Simulation summary

| Compound | Symmetry | Functional | Theoretical band gap [eV] |
|---|---|---|---|
| Mo3S6I2 | P-62m | DD-r²SCANH with spin-orbit coupling | 1.75 |
| PbBiVO5 | C2/m | r²SCAN | 2.82 |
| Rb2ScInO4 | C2/m | HSE | 4.37 |
| Ba2ZnP2 | Ibam | DD-RSH-CAM with spin-orbit coupling | 1.31 |